Q: What does DFT-HSE06 give for triclinic O8 P2 V3 in #2?
A: The max abs(m) in V atomic spheres is 2.27 μ_B.